First-principles data

rev-vdW-DF2 gives Ir incorporated on the Ag sublattice in L12 AgPt3 (1/8 substitution) (remark: doubtful: it includes the strain energy of another functional's geometry) a substitution energy of 0.10 eV.
GGA-PBEsol gives Sc incorporated on the Y sublattice (next to 2 Ir and 4 Te) in yttrium iridium telluride Y4IrTe3 (space group No. 65) (1/16 substitution) a substitution energy of 0.45 eV.
PET-MAD-S 1.6 (machine-learned potential) gives K substituting for La in La2AuZnSi2 (space group P-6m2) (1 in 8) a substitution energy of 2.24 eV.
optB88-vdW predicts that Al substituting for In (site 2 of 2) in In3GaAs4 (space group Pmm2) (1 in 12) (remark: doubtful: it includes the strain energy of another functional's geometry) has a substitution energy of -0.74 eV.
HSE gives Mo incorporated on the W sublattice in WFeCo2 intermetallic (space group No. 123) (1/8 substitution) a substitution energy of 0.30 eV.
LDA predicts that Pb incorporated on the Sn sublattice in Sc6AlSn intermetallic (space group No. 123) (1/4 substitution) (remark: doubtful: it includes the strain energy of another functional's geometry) has a substitution energy of 0.43 eV.
HSE predicts that P incorporated on the S sublattice in Sn3TiS4Te4 (space group No. 12) (1/12 substitution) has a substitution energy of 1.71 eV.
r²SCAN gives Sn incorporated on the Ga sublattice in SC16 gallium monoarsenide (space group No. 205) (1/32 substitution) (remark: doubtful) a substitution energy of 0.92 eV.
TM predicts that Sn incorporated on the Ti sublattice in rubidium titanium fluoride Rb2TiF5 (space group No. 123) (1/4 substitution) (remark: doubtful: it includes the strain energy of another functional's geometry) has a substitution energy of 3.99 eV.
GGA-PBEsol gives Mn incorporated on the Mo sublattice in β-molybdenum digermanide (1/9 substitution) a substitution energy of 0.99 eV.
MACE-MPA-0 (machine-learned potential) predicts that Fe incorporated on the Al sublattice (next to 6 Al, 3 Co, 4 Rh and 1 Ru) in RuRh2Co2Al5 intermetallic (space group No. 8) (1/15 substitution) has a substitution energy of 1.70 eV.
r²SCAN gives B incorporated on the C sublattice (2-fold site) in CsC2N5 (space group No. 15) (1/8 substitution) a substitution energy of 1.93 eV.
GGA-PBEsol gives Hg incorporated on the Cd sublattice (site 5 of 5) in cadmium zinc sulfide Cd5Zn2S7 (space group No. 1) (1/10 substitution) a substitution energy of 0.90 eV.
r2SCAN+SOC predicts that Nb substituting for V in HfTiV2Ge2 (space group I4mm) (1 in 10) (remark: doubtful: it includes the strain energy of another functional's geometry) has a substitution energy of 0.07 eV.
SevenNet-0 (machine-learned potential) predicts that Co incorporated on the Cu sublattice in copper(I) tetracyanoborate (space group No. 215) (1/4 substitution) has a substitution energy of -0.06 eV.
r2SCAN+D3(BJ) gives Bi incorporated on the Te sublattice (site 2 of 3) in ordered TiPtSe2.5Te1.5 (space group No. 156) (1/9 substitution) a substitution energy of 0.33 eV.
MS-PBEl predicts that In incorporated on the Sb sublattice in calcium antimonide Ca5Sb3 (space group No. 193) (1/12 substitution) (remark: doubtful: it includes the strain energy of another functional's geometry) has a substitution energy of 1.67 eV.
HSE predicts that W substituting for Mo (next to 7 Mo, 6 Nb and 1 V) in NbVMo3 (space group C2/c) (1 in 18) (remark: doubtful: it includes the strain energy of another functional's geometry) has a substitution energy of 0.00 eV.
r²SCAN predicts that W incorporated on the In sublattice in D022 InPd3 (1/8 substitution) has a substitution energy of 2.12 eV.
r2SCAN-L predicts that Mo incorporated on the Si sublattice in dizirconium silicide (space group No. 140) (1/8 substitution) (remark: doubtful: it includes the strain energy of another functional's geometry) has a substitution energy of 3.08 eV.
MACE-MPA-0 (machine-learned potential) predicts that Ag incorporated on the Pd sublattice (site 3 of 3) in strontium palladium tin arsenide Sr2Pd4Sn3As (space group No. 115) (1/16 substitution) has a substitution energy of 0.97 eV.
LDA gives Pd incorporated on the Ag sublattice (next to 5 Ag and 7 Al) in Ag4Al5 intermetallic (space group No. 12) (1/12 substitution) (remark: doubtful: it includes the strain energy of another functional's geometry) a substitution energy of -1.56 eV.
MACE-MPA-0 (machine-learned potential) predicts that Ag substituting for Mg in Mg4Pd3In (space group P4/mmm) (1 in 16) has a substitution energy of 0.67 eV.
PET-MAD-S 1.6 (machine-learned potential) predicts that Si substituting for Ga in Ga4As3Sb (space group I-42m) (1 in 20) has a substitution energy of 0.89 eV.